Calculated properties

Compound & Space group & Case & Method & Calculated largest E_g near the Fermi energy [eV] & Calculated occupied-unoccupied gap [eV] \\
\hline
MnGa2S3Te & P1 & Ti substituting for Ga (site 1 of 2), 1 in 10 & r2SCAN meta-GGA & 0.812 & 0.781 \\